DFT results

Task: estimate the r2SCAN meta-GGA result for Nb3Cu2O10 (Pbcn, No. 60).
Answer: volume 11.0 Å³/atom

Task: estimate the DFT (PBEsol) result for AlRe4Ta3 (I4/mmm, No. 139).
Answer: volume 15.5 Å³/atom

Task: estimate the r2SCAN meta-GGA result for W2ULi2O10 (P-1, No. 2).
Answer: volume 14.8 Å³/atom

Task: estimate the r2SCAN+rVV10 result for LiKO (P4/nmm, No. 129).
Answer: volume 12.7 Å³/atom

Q: What does r2SCAN meta-GGA give for Al4Ni2Co3Si2 (Immm, No. 71)?
A: The volume is 11.9 Å³/atom.

Q: What does r2SCAN+rVV10 give for Cs5B2C4 (C2221, No. 20)?
A: The volume is 46.1 Å³/atom.

Task: estimate the r2SCAN meta-GGA result for ZnFe5 (P4/mmm, No. 123).
Answer: volume 12.0 Å³/atom

Task: estimate the r2SCAN meta-GGA result for InTiMo2O6 (Amm2).
Answer: volume 14.3 Å³/atom